Computed values

Formula & Space group & Functional & States at the Fermi level [per eV per atom] \\
\hline
orthorhombic La$_4$As$_3$S & Cmmm, no. 65 & r²SCAN+rVV10 & 0.25 \\
La2RuPd & Amm2 & r²SCAN & 0.43 \\
rhombohedral ZrNi$_8$Au$_3$ & R3m, no. 160 & r²SCAN & 0.71 \\
monoclinic Co$_4$RhS$_8$ & C2/m, no. 12 & r²SCAN & 0.63 \\
tetragonal In$_{12}$Sn$_3$Sb & P4/mmm, no. 123 & r²SCAN & 0.45 \\
triclinic MoRh$_4$Pt$_4$ & P1, no. 1 & r²SCAN & 1.05 \\
hexagonal Y$_6$AgGe$_2$ & P-62m, no. 189 & r²SCAN & 0.44 \\
tetragonal La$_5$SbTe$_4$ & I4/mmm, no. 139 & r²SCAN+rVV10 & 0.62 \\
LaCoAl11 & C2/m & r²SCAN & 0.41 \\
tetragonal Al$_8$Si & I4/mmm, no. 139 & r²SCAN & 0.38 \\
ScIr2B2 & I4/mmm & r²SCAN & 0.34 \\
rhombohedral CaLa$_2$N & R-3m, no. 166 & r²SCAN+rVV10 & 0.81 \\
SrNiAs & P-6m2 & r²SCAN & 0.62 \\
orthorhombic Sc$_3$Hf$_2$Zr$_3$ & Immm, no. 71 & r²SCAN & 1.50 \\
cubic HoPt$_3$ & Pm-3m, no. 221 & r²SCAN & 0.72 \\
orthorhombic YPd$_3$O$_6$ & Cmmm, no. 65 & r²SCAN & 0.17 \\
tetragonal YFePdGe$_2$ & I-4m2, no. 119 & r²SCAN & 0.39 \\
monoclinic Ca$_3$NiZn$_3$ & C2/m, no. 12 & r²SCAN & 0.60 \\
orthorhombic NbRh$_2$ & Cmmm, no. 65 & r²SCAN & 0.57 \\
Cr2RuRh & Cm & r²SCAN & 0.72 \\
Ta4Nb4Rh & I4/mmm & r²SCAN & 0.85 \\
SrCaNi4Sn2 & P-6m2 & r²SCAN & 0.57 \\
Sc2MgPd & P4/mmm & r²SCAN & 0.73 \\
cubic Ti$_3$SnH & Pm-3m, no. 221 & r²SCAN & 0.92 \\